Calculated properties

elementary step CHCHCHC* + O* → CCHCHC* + OH* on Ir(100); rev-vdW-DF2; carbon-hydrogen distance in the activated complex (bond being broken) 1.38 angstrom; H-O separation at the saddle point for the nascent bond 1.19 angstrom; magnitude of the imaginary vibrational wavenumber at the saddle point, slab kept rigid 1236 cm⁻¹; net charge on the adsorbate at the saddle point (Bader partitioning) -1.09 e; E_ZPE(TS) − E_ZPE(IS) -0.11 eV
vapor-phase conversion of SiH2(CH2CH3)(N(CH3)2) to SiH(CH2CH3)2(N(CH3)2) through ligand exchange with Zn(C2H5)2 (coproduct ZnH(C2H5)); ωB97X-D3(BJ); distance between the newly bonded Si and C atoms in the first product 1.87 angstrom; Mayer bond order of the new Si-C bond in the first product 1.09; Hirshfeld atomic charge of silicon in product 1 0.38 e; r_Zn–H (new bond in product 2) 1.54 angstrom; second-product Mayer bond order for the newly created Zn–H bond 0.94; Hirshfeld charge at the Zn center of the second product 0.41 e
InAl3As4 in P-43m, B on As's site, an ordered alloy; DD-RSH-CAM (remark: not converged with the cell's size); (0/-) charge transition level above the VBM 0.49 eV; (0/-) charge transition level below the CBM 1.77 eV; (-/2-) charge transition level above the VBM 0.81 eV; (-/2-) charge transition level below the CBM 1.45 eV
amorphous Ga2O3, O atom (neighbours Ga at 1.81 Å (which has 4 O), Ga at 1.86 Å (5 O), Ga at 2.15 Å (5 O)), defect-free, quenched sample 6; LAK ΔSCF on r2SCAN geometries (remark: not checked against measurements; a learned potential made the glass); XPS chemical shift ΔEb of the O 1s level relative to its mean in the defect-free film -0.66 eV
zinc-blende SiGe, Tc substitutional on Si, an ordered alloy, charge 0, spin 1/2, about D2d symmetry, nucleus: Si with 4 Ge at 2.40 to 2.41 Å, 3.93 Å from the atom with the most spin, mean of 4 alike; r2SCAN on HSE06 geometries (remark: the isotropic part lacks core polarization); isotropic HFCC of ²⁹Si -29.6 MHz; anisotropic ²⁹Si hyperfine constant b (A∥ = a + 2b) -2.96 MHz
S-covered Ge(100) at 0.8 S atoms/nm², starting from the clean p(2×2) buckled-dimer surface, reaction 1/2 S2(g) → S(surface), in-plane supercell area: 1.28 nm2; r2SCAN+rVV10 (remark: this method missed its lab check on metals); average reaction energy from zero to this coverage -1.64 eV
Cu(Me-amd)(g) + CH3(g) → Cu(CH3NC(CH3)NCH2)(g) + CH4(g), Me-amd: N,N'-dimethylacetamidinate; PBE0-D3(BJ)//ωB97X-D3(BJ) (remark: the same calculation in ωB97M-V missed its lab check on activation energies); activation enthalpy at 298 K relative to the separated reactants on the doublet surface -51.1 kJ mol⁻¹
a-SiO2 (4.1 OH/nm²), band of the bend of OH bonded to Si (the 2nd highest in wavenumber of 3 such; one mode per cell) at the reacting site before the step O-H* + SiMe3(NC4H8) → O-SiMe2(NC4H8)* + CH4, slab model with a cell area of 1.5 nm²; PBEsol (remark: not checked against measurements; one small patch, and a learned potential made the glass; rough, from few k-points); IR intensity per cell summed over both in-plane directions 22 km/mol
orthorhombic PtSi (platinum monosilicide) in #62, free-standing (100) nanofilm (thickness 1.68 nm), 24 atomic planes, Si termination top and bottom, bulk-truncated d12(Si–Pt) = 0.96 Å, 300 K, I ∥ [001]; r2SCAN (remark: not checked against measurements); conductance per unit width in the ballistic limit 7.98 G₀/nm; ballistic conductance normalised to cross-sectional area 0.367 ×10¹⁵ S/m²; ballistic conductance per unit area relative to bulk 0.939; bulk-normalized conductivity (CRTA, same τ as bulk) 0.700
pristine m-ZrO2(001), ordered monolayer of the alcohol C10H5F17O (R-OH → RO* + H*, R = 1H,1H,2H,2H-perfluorodecyl, H* on a surface anion), areal density 3.73 nm⁻², 1-molecule supercell; BEEF-vdW on rev-vdW-DF2 geometries (remark: not checked against measurements; the surface may rebuild to a lower form); grafting energy per molecule from the vapour onto the ungrafted surface (favourable when negative) -2.17 eV
amorphous SiBCN containing 8 atomic percent hydrogen (modeled as Si28B24N54C8H10), reaction B-N + HBr → B-Br + H-N of one molecule with one B-N bond, one typical site, d(B–N) = 1.44 Å, attacked B bound to 2 N + 1 C, leaving N to 2 B + 1 Si, ∠(attacked–leaving–neighbor) = 98°, 129°; PBE0-D3(BJ) on r2SCAN+rVV10 geometries (remark: barely checked against measurements; the glass is a bond-switching model; this glass's gap and easiest reactions may be those of defects; probably about 0.2 eV too low, to judge by coupled cluster on molecules; the attacked bond doesn't fully break); barrier height ΔE‡ relative to the infinitely separated molecule and glass 2.06 eV; energy barrier relative to the most stable pre-reaction complex at the bond 0.25 eV
lone O2 molecule on pristine, unsupported monolayer InSe; RPBE-D3(0) on r2SCAN+rVV10 geometries (remark: r2SCAN+rVV10 missed its lab check on the few such cases measured; bonds of the sheet break open; one such state, which may not be the lowest); E(dissociated, chemisorbed) − E(free gas + sheet) -3.07 eV
the gas-phase protolysis MoH2(EtCp)2 + N2H4 → MoH2(NH2NH)(EtCp) + EtCpH, EtCpH: 1-ethylcyclopentadiene; transition-state theory with Eckart tunneling on PBE0-D3(BJ)//ωB97X-D3(BJ) (remark: the same calculation in ωB97M-V missed its lab check on rates); log10 of the bimolecular rate constant in cm³/(molecule·s) at 100 °C (high-pressure limit) -36.6; log10 of the bimolecular rate constant in cm³/(molecule·s) at 200 °C (high-pressure limit) -32.1; log10 of the bimolecular rate constant in cm³/(molecule·s) at 300 °C (high-pressure limit) -29.1; log10 of the bimolecular rate constant in cm³/(molecule·s) at 400 °C (high-pressure limit) -27.0
substrate-free HfO2 film with a thickness of 6 cation layers, cut parallel to the (100) plane of the polar Pca21 crystal, polar axis [001], bare (1×2) slab, 1 Mg on Hf sites and 1 oxygen vacancy per 51 Å², dopants in the topmost cation layer; one-shot HSE06 on r2SCAN+rVV10 orbitals and geometries (remark: the same calculation in r2SCAN+rVV10 missed its lab check; the doped film is only metastable; the doped film is only metastable with the dopants in the middle; includes a rearrangement of a face with the dopants in the middle); energy of segregation from the centre of the film (negative if favourable) -1.303 eV per Mg
amorphous 1:3:6 indium-gallium-zinc oxide, Zn atom (bonded to 4 O at 1.92 to 2.07 Å), quenched structure 7, no defects; HSE06 on r2SCAN geometries (remark: such values missed their lab check; a learned potential made the glass); QCC C_Q for Zn-67 25.2 MHz
otherwise adsorbate-free InAs(110) surface, reaction H* + H* → H2(g) (recombinative desorption) at two top atoms that face each other across a trough (In-H and As-H), 1.57 nm² simulation cell; RPBE//r2SCAN+rVV10 (remark: r2SCAN+rVV10 missed its lab check on barriers); forward reaction barrier, Ea,fwd 0.52 eV; reverse barrier from the adsorbed products 1.14 eV
β-Si3N4(0001) surface with 6.0 Cl atoms and 6.0 NH groups per nm², etch step (*N)2SiCl2 + HCl(g) → (*N)SiCl3 + *NH (HCl breaking the Si-N back bond; once the site has reacted with 1 HCl; the site also has a dative bond to *NH2), lateral cell size: 1.50 nm²; HSE06-D3(BJ)//r2SCAN+rVV10 (remark: r2SCAN+rVV10 missed its lab check on barriers; a barrierless path may exist; a higher saddle may lie on the way; includes the relief of any strain from the step before; other bonds change too; the saddle covers only a later part of the step); kinetic barrier from the starting point of the reaction pathway 4.14 eV; transition state energy ETS referenced to the free reactants 2.02 eV
Si2CN4 in Aea2, La on C's site; DD-RSH-CAM; nearest-neighbor La-N distance (charge state -1) 2.06 angstrom; off-center displacement of La (charge state -1) 1.70 angstrom; nearest-neighbor La-N distance (charge state -2) 2.10 angstrom; off-center displacement of La (charge state -2) 1.79 angstrom
amorphous 1:2:1 indium-gallium-zinc oxide, O atom (bonded to 3 Ga; to 3 Ga and 1 Zn without the defect; 3.93 Å from the defect) at an O vacancy with one H 2.4 Å away (charge -1; as H on metal; the missing O was bonded to 3 Ga; the metals nearest to the vacant site are Ga at 1.4 Å, Zn at 2.0 Å, Ga at 2.3 Å, Zn at 3.0 Å and Ga at 3.2 Å); r2SCAN (remark: not checked against measurements; a learned potential made the glass; metals trap two of the electrons, and in HSE06 such forms are almost never as stable as charge +1; without the cell's charged background, about 0.2 eV higher per unit of positive charge; with the core hole its sign may differ); ΔEB(O 1s, initial state) with respect to the pristine-film O average -0.08 eV; ΔEB(O 1s, initial state) with respect to the same site in the defect-free cell 0.14 eV
amorphous In-Zn oxide (In:Zn = 2:1), H atom (neighbours In at 1.81 Å (which has 5 O), In at 1.82 Å (5 O); nearest O at 2.50 and 2.59 Å) at interstitial H (charge -1; as H on metal; nearest metals In at 1.8 Å, In at 1.8 Å, In at 3.2 Å, In at 3.5 Å and In at 3.6 Å); r2SCAN (remark: such values missed their lab check, which had only other elements; a learned potential made the glass; usually not the lowest form at this charge; includes a lasting rearrangement of the glass); ²H quadrupole coupling constant C_Q 0.080 MHz; η (EFG) 0.18
N-doped 2H-MoS2 (P63/mmc) with 1.56% of S sites substituted (5.8×10²⁰ cm⁻³), bulk layered compound, periodic impurities in the neutral charge state, lattice vectors from r2SCAN+rVV10 before doping, SOC off; LAK on r2SCAN+rVV10 geometries (remark: the same calculation in HSE06 missed its lab check); optical effective mass along c of the undoped host in the rigid-band approximation at the same hole concentration 1.05 m_e; optical mass m*_opt normal to c (undoped host, rigid bands, same hole concentration) 0.759 m_e
saddle point for the gas-phase B(CH3)2(OH) + H2O → B(CH3)(OH)2 + CH4 protonolysis reaction, along the singlet reaction coordinate; ωB97X-D3(BJ); breaking B–C bond length 1.83 angstrom; B-C Mayer bond order (breaking bond) 0.71; breaking H–O bond length 1.22 angstrom; H-O Mayer bond order (breaking bond) 0.47; length of the developing boron–oxygen bond 1.61 angstrom; BO_Mayer(B–O) of the forming bond 0.75
o-hafnium(IV) oxide in #29, N–H defect pair (N_O–H_i), +1 charge state, spin-1/2, at the O site with 3 Hf neighbors at an average distance of 2.10 Å, near-C1 symmetry; PBEsol on HSE06 geometries (remark: this charge is never the stable one; the electron may be partly the host's own); net spin magnetization summed over all H sites 0.03 electrons; net spin magnetization summed over all Hf sites 0.02 electrons; net spin magnetization summed over all N sites 0.51 electrons; net spin magnetization summed over all O sites 0.44 electrons
the gas-phase dissociative electron attachment e⁻ + Nb(tBu)F4 → Nb(tBu)F3⁻ + F; PBE0-D3(BJ)//ωB97X-D3(BJ) (remark: not checked against measurements; a ground state's spin is unsure); thermochemical reaction threshold ΔE(0 K) 4.48 eV
tetragonal WSi2 (tungsten silicide) in #139, phosphorus trapped by the tungsten vacancy, P coordination: 7 Si + 1 W, vacancy E_f included, P ref.: PH3 with H2 evolved, W ref.: pure element; RPBE on rescaled r2SCAN geometries (remark: not checked against measurements; vacancy energies converge slowly with the cell's size in this crystal); solution energy E_sol excluding zero-point energy 4.88 eV; E_sol incl. r2SCAN ZPE 4.71 eV
clean Si0.25Ge0.75(001)(2×1), band of the scissor of BH2 bonded to Si (one mode per cell) at the reacting site after the step BH3(g) → BH2* + H* (at the two atoms of one dimer (bare Si and bare Si)), slab model with a cell area of 2.5 nm²; rev-vdW-DF2 (remark: not checked against measurements; the product may have lower forms); out-of-plane IR intensity per cell 12 km/mol
H adatom on Rh(111) precovered with 9.9 H atoms per nm², periodic surface cell of 1.01 square nanometres; r2SCAN+rVV10//rev-vdW-DF2 (remark: the same calculation in rev-vdW-DF2 missed its lab check on clean surfaces; the slab's lower magnetic state isn't used); formation energy E_f with respect to gaseous H2 -0.60 eV; ΔE_ads relative to the clean surface (positive = weaker adsorption) 0.04 eV
rocksalt MgO with 4 Mg replaced by Zn in a supercell of 16 formula units, one quasi-random cell, stress-free, space group Fmm2; HSE06 on r2SCAN+rVV10 geometries (remark: not checked against measurements); theoretical electronic band gap 5.0 eV
gaseous OBr2, name: oxygen dibromide; binary-encounter-Bethe (BEB) theory on G0W0 levels//ωB97X-D3(BJ) (remark: not checked against measurements); total cross section for ionization by electron impact at 100 eV 9.32 Å²; total cross section for ionization by electron impact at 200 eV 7.26 Å²; total cross section for ionization by electron impact at 500 eV 4.20 Å²; total cross section for ionization by electron impact at 1000 eV 2.53 Å²
gas-phase dissociation B(SMe)3⁺ → B(SMe)2 + SMe⁺ (rearranged); ωB97M-V//ωB97X-D3(BJ) (remark: not checked against measurements); dissociation energy D_0 3.46 eV
amorphous Al2O3 layer between (110)-oriented tungsten electrodes with an additional 6.2 oxygen atoms per square nanometre, Al atom (bonded to 5 O at 1.81 to 1.94 Å; 2.3 Å from the defect's centre; 3.4 Å into the amorphous Al2O3 from the electrode's outer plane) at an O vacancy (3.8 Å into the amorphous Al2O3 from the electrode's outer plane) in a stack; r2SCAN ΔSCF (remark: atoms' shifts narrowly missed their lab check; one small model of the interface; the stack has a lower, rebuilt form; includes a wider rearrangement of the stack; a lower structure may be missing; a final state screened by an electron from the metal, up to 1 eV under the poorly screened one; the frozen core made Al's shifts 12% off in test molecules); Al 2p core-level shift (CLS) referenced to the same atom in the defect-free cell 0.46 eV
rutile titanium(IV) oxide, vanadium substitutional on Ti, charge 0, spin 1/2, about C2v symmetry, nucleus: O with 3 Ti at 1.93 to 2.00 Å, 5.45 Å from the atom with the most spin, mean of 4 alike; r2SCAN on HSE06 geometries (remark: its structure isn't quite that of the measured centre); net spin within the atom's Voronoi cell 0.000 electrons